Simulation summary

Formula & Space group & Case & Theory & Remark & Result \\
\hline
rutile SnO2 & P42/mnm & Ta on Sn's site & r2SCAN with HSE06 band edges + a hydrogenic model with r2SCAN's band mass & spin-orbit coupling matters here, and is left out; less sure for a partly filled d or f shell; the host's gap may be too narrow; this method missed its lab check & charge-state transition level (+/0) referenced to the VBM 2.83 eV; charge-state transition level (+/0) under the CBM 0.02 eV \\
MgO & Fm$\bar{3}$m, #225 & nitrogen interstitial (N$_{i}$) & r2SCAN with HSE06 band edges & a lower state may be missing; the host's gap may be too narrow & charge-state transition level (+/0) referenced to the VBM 2.48 eV; charge-state transition level (+/0) under the CBM 4.06 eV; charge-state transition level (0/-) referenced to the VBM 3.94 eV; charge-state transition level (0/-) under the CBM 2.60 eV \\
GeSi$_{3}$ & P$\bar{4}$m2, #115 & titanium-for-silicon substitution (TiSi), ordered alloy, Wyckoff position 2g with 2 Si and 2 Ge neighbors at an average distance of 2.38 Å & DD-RSH-CAM & less sure for a partly filled d or f shell; this method missed its lab check & charge-state transition level (0/-) referenced to the VBM 0.70 eV; charge-state transition level (0/-) under the CBM 0.19 eV \\
monoclinic HfO$_{2}$ & P2$_{1}$/c, #14 & nitrogen-for-oxygen substitution (NO), O site surrounded by 3 Hf atoms averaging 2.08 Å away, m$_{tot}$(q = +3) = 0 μB, m$_{tot}$(q = +2) = 1 μB, q = +2 not in its ground-state configuration & hybrid DFT (HSE06) & one charge is never the lowest (negative U) & charge-state transition level (3+/2+) referenced to the VBM 1.46 eV; charge-state transition level (3+/2+) under the CBM 4.26 eV \\
interstitial molybdenum impurity in amorphous hydrogenated carbon (a-C:H, 36% H) & - & ground-state site in each structural model, averaged over models & DFT (r2SCAN) & not checked against measurements; the glass is a bond-switching model; an electronic state is unsure & charge-state transition level (+/0) referenced to the VBM 0.00 eV \\
Ni interstitial inside the layer of free-standing monolayer 1T-PtSe$_{2}$ & - & - & hybrid DFT (HSE06) & such values missed their lab check & charge-state transition level (0/-) referenced to the VBM 1.44 eV; charge-state transition level (0/-) under the CBM 0.54 eV; (0/-1) transition level referenced to vacuum -4.69 eV \\
ZnInGaO$_{4}$ & R3m, #160 & cerium-for-gallium substitution (CeGa) & hybrid DFT (HSE06) & less sure for a partly filled d or f shell; the host's gap may be too narrow; not checked against measurements & charge-state transition level (+/0) referenced to the VBM 2.77 eV; charge-state transition level (+/0) under the CBM 0.27 eV \\
trigonal LiNbO$_{3}$ & - & ruthenium interstitial (Ru$_{i}$) & r2SCAN with HSE06 band edges & a lower state may be missing; less sure for a partly filled d or f shell; the host's gap is unsure; the guest may have taken a host atom's site & charge-state transition level (2+/0) referenced to the VBM 4.26 eV; charge-state transition level (2+/0) under the CBM 0.77 eV \\
diamond-cubic Ge & - & yttrium substitutional (YGe), total magnetic moment 0 μB for q = +1 and 1 μB for q = 0 & DD-r2SCAN & it has rearranged away from the named sites; one charge is never the lowest (negative U) & charge-state transition level (+/0) referenced to the VBM 0.02 eV; charge-state transition level (+/0) under the CBM 0.69 eV \\
Y atom dissolved interstitially in amorphous Si$_{4}$O$_{5}$N$_{2}$ & - & ground-state site in each structural model, averaged over models & HSE06 on r2SCAN geometries & not checked against measurements; a learned potential made the glass; an electronic state is unsure & charge-state transition level (+/0) referenced to the VBM 3.30 eV \\
Ru atom dissolved interstitially in amorphous Al$_{2}$SiO$_{5}$ & - & ground-state site in each structural model, averaged over models & r2SCAN+rVV10 on r2SCAN geometries & not checked against measurements; a learned potential made the glass & charge-state transition level (3+/2+) referenced to the VBM 0.64 eV; charge-state transition level (2+/+) referenced to the VBM 1.70 eV; charge-state transition level (+/0) referenced to the VBM 2.28 eV; charge-state transition level (0/-) referenced to the VBM 3.46 eV \\
vacancy at a Ge site in free-standing monolayer puckered GeS & - & - & r2SCAN+rVV10 & the carrier is lower when delocalised; an unsure charge correction; such values missed their lab check & charge-state transition level (2+/+) referenced to the VBM -1.08 eV; charge-state transition level (2+/+) under the CBM 3.06 eV; (+2/+1) transition level referenced to vacuum -6.42 eV \\